First-principles data

HSE06 predicts that Ga at the Zr position neighboring Sc at the Zr position in monoclinic ZrO2 (charge -1, spin 1/2, about C1 symmetry, nucleus: O with 3 Zr at 2.05 to 2.20 Å, 2.73 Å from the atom with the most spin) (remark: this charge is never the stable one; the sign means little, as η is near 1) has an electric quadrupole interaction constant eQV_zz/h of O-17 of 1.14 MHz and an EFG asymmetry parameter η of 0.97.

r2SCAN on HSE06 geometries predicts that Si on Hf's site next to Si on Hf's site in monoclinic HfO2 (space group P21/c) (charge -1, spin 1/2, about C1 symmetry, nucleus: O with 3 Hf at 2.11 to 2.21 Å, 2.59 Å from the atom with the most spin) (remark: this charge is never the stable one) has an electric quadrupole interaction constant eQV_zz/h of O-17 of 0.87 MHz and a spin density integrated over the atom's Voronoi cell of 0.058 electrons.

r2SCAN on HSE06 geometries predicts that Ag at the Al position in sapphire (Al2O3) (charge -1, spin 1/2, about C1 symmetry, nucleus: O with 3 Al at 1.79 to 1.92 Å and 1 Ag at 2.31 Å, 2.31 Å from the atom with the most spin) has an electric quadrupole interaction constant eQV_zz/h of O-17 of 2.70 MHz and a spin density integrated over the atom's Voronoi cell of 0.020 electrons.